Simulation summary

FrScTe2 (P6_3/mmc) | SCAN | CBM effective mass: 0.59 m_0